{"formula": "cubic gallium phosphide (GaP)", "sg": "Pa-3", "case": "same cell size and shape as GaAs", "experimental value": "unstrained GaP (F-43m): bulk modulus 89.3 GPa", "xc": "PET-OMAD-S (machine-learned potential)", "bulk modulus [GPa]": 41}
{"formula": "tetragonal Si3Ge7", "sg": "I-4m2", "xc": "PET-OMat-S (machine-learned potential)", "bulk modulus [GPa]": 65}
{"formula": "Mn5Co6In", "sg": "Cmmm", "xc": "SevenNet-l3i5 (machine-learned potential)", "bulk modulus [GPa]": 117}
{"formula": "tetragonal MgHgGe2As4", "sg": "I-4", "xc": "DFT (r2SCAN)", "bulk modulus [GPa]": 61}
{"formula": "tetragonal Cs2N3I", "sg": "P4/mbm", "case": "same cell size and shape as Cs2N3Br", "xc": "SevenNet-0 (machine-learned potential)", "bulk modulus [GPa]": 14}
{"formula": "hexagonal Mg-Rh-Al compound Mg2RhAl", "sg": "P63/mmc", "xc": "DFT-PBEsol", "bulk modulus [GPa]": 88}
{"formula": "cubic V-Pt compound VPt3", "sg": "Pm-3m", "xc": "DFT-PBEsol", "bulk modulus [GPa]": 274}
{"formula": "rhombohedral HfZr7C4O", "sg": "R3m", "xc": "MACE-MPA-0 (machine-learned potential)", "bulk modulus [GPa]": 152}
{"formula": "tetragonal Ru-Ir compound RuIr8", "sg": "I4/mmm", "xc": "MACE-MPA-0 (machine-learned potential)", "bulk modulus [GPa]": 434}
{"formula": "YRh2GaGe", "sg": "P4/nmm", "case": "on the lattice of YRh2GaSi", "xc": "DFT-PBEsol", "bulk modulus [GPa]": 176}
{"formula": "B6NP5", "sg": "Pmm2", "xc": "GFN1-xTB (tight binding)", "bulk modulus [GPa]": 183}
{"formula": "rhombohedral Sr-Li-Au-Al compound SrLi2Au2Al2", "sg": "R-3m", "case": "same cell size and shape as SrMg2Au2Al2", "xc": "hybrid DFT (HSE06)", "bulk modulus [GPa]": 29}